compound  space group  functional  volume [A^3/atom]
GaY₂Sb₄  P4̄m2  PET-OMAD-S (machine-learned potential)  26.0